diffusion of the pair of substitutional La and a vacancy on Hf sites along the (100) twin boundary in monoclinic HfO2, charge state of the defect: -5 | r²SCAN (remark: this method missed its lab check; no finite-size charge correction) | Em along [010]: 3.68 eV | Em along [001]: 3.58 eV | lowest activation energy for migration along the boundary minus that in the bulk: -0.02 eV
antipolar Pbca-ZrO2 with 6.25% of the host cations replaced by holmium and 1.56% of the oxygen sites left vacant to compensate, unstressed, disorder represented by a single Zr30Ho2O63 quasirandom cell | r²SCAN+rVV10 (remark: not checked against measurements) | energy referenced to the polar Pca21 structure: -9.0 meV per formula unit